Q: What does r2SCAN give for tetragonal MnH₂ in P4₂/mnm, No. 136?
A: The largest site-resolved magnetic moment is 2.74 μB, the magnetization is 1.74 T, the modulus of the electron spin polarization P(E_F) is 65 % and the FM stabilisation energy against the most favourable competing order is 14 meV per magnetic atom.

Q: What does r2SCAN give for orthorhombic MnIrP in Pnma, No. 62?
A: The largest site-resolved magnetic moment is 3.66 μB, the magnetization is 1.01 T and the modulus of the electron spin polarization P(E_F) is 2 %.